RPBE run on Ge6InSe8(0001) surface (R-3) finished: RPBE ΔE_ads(*H) = -0.13 eV, DFT-RPBE OH adsorption energy = 0.01 eV, energy of adsorption of H minus that of OH using the Hammer–Hansen–Nørskov revised PBE (RPBE) functional = -0.14 eV
RPBE run on HfNi2Si(0001) surface (P6_3/mmc) finished: RPBE ΔE_ads(*H) = -0.951 eV, DFT-RPBE CO adsorption energy = -3.04 eV, energy of adsorption of H minus that of CO using the Hammer–Hansen–Nørskov revised PBE (RPBE) functional = 2.09 eV
RPBE run on NTi2Zn MAX phase(0001) surface, slab: large finished: RPBE ΔE_ads(*H) = -1.26 eV, DFT-RPBE OH adsorption energy = -2.248 eV, energy of adsorption of H minus that of OH using the Hammer–Hansen–Nørskov revised PBE (RPBE) functional = 0.98 eV
RPBE run on Co2Ge4Tb3(0 0 1) surface (C2/m) finished: RPBE ΔE_ads(*H) = -0.83 eV, DFT-RPBE OH adsorption energy = -1.72 eV, energy of adsorption of H minus that of OH using the Hammer–Hansen–Nørskov revised PBE (RPBE) functional = 0.89 eV
RPBE run on Cs4Au7Sn2 (R-3m), (10-11) surface (remark: relaxed again to a volume 11% larger than its try's) finished: RPBE ΔE_ads(*H) = -0.40 eV
RPBE run on AlB2-type manganese diboride(0001) surface, slab: large finished: RPBE ΔE_ads(*H) = -0.52 eV, RPBE ΔE_ads(*N) = -0.14 eV, DFT-RPBE ΔΔE_ads(H − N) = -0.377 eV
RPBE run on Zn4Se3S (R3m), (11-20) surface finished: RPBE ΔE_ads(*H) = 1.75 eV
RPBE run on LiPd6Pt(1 1 1) surface (Fm-3m) finished: RPBE ΔE_ads(*H) = -0.55 eV, RPBE ΔE_ads(*O) = 0.99 eV, DFT-RPBE ΔΔE_ads(H − O) = -1.54 eV